Within r2SCAN+rVV10, GeO₂(110) [P4₂/mnm] with a V₃B₂(100) [P4/mbm] overlayer is found to have a shortest interatomic distance across the interface of 1.45 angstrom and an interface dipole potential of -1.64 eV.